At the DFT-r2SCAN level, a (102) slab of Cu<sub>2</sub>LaSi<sub>2</sub> (space group I4/mmm) shows a surface energy of 1.37 J/m2. At the DFT-r2SCAN level, the (100) brown phase CuNd₂BaO₅ surface shows a surface energy of 1.31 J/m2. According to DFT-r2SCAN, a (211) slab of VZrB<sub>4</sub> (space group Pbam) has a surface energy of 2.54 J/m2. At the DFT-r2SCAN level, a (001) slab of LuCaSi<sub>2</sub> (space group P2<sub>1</sub>/m) shows a surface energy of 0.96 J/m2. At the DFT-r2SCAN level, a (02-21) slab of In<sub>3</sub>CuGd<sub>12</sub>O<sub>24</sub> (space group R-3) (remark: may be polar) shows a surface energy of 1.41 J/m2. At the DFT-r2SCAN level, a (10-10) slab of Mo<sub>3</sub>Sc (space group P3m1) shows a surface energy of 2.27 J/m2. At the r²SCAN+rVV10 level, a (001) slab of Sn<sub>3</sub>MnO<sub>8</sub> (space group Cmmm) shows a surface energy of 2.07 J/m2. According to DFT-r2SCAN, the (01-12) surface of Y2WIr3 (space group R-3m) has a surface energy of 2.09 J/m2.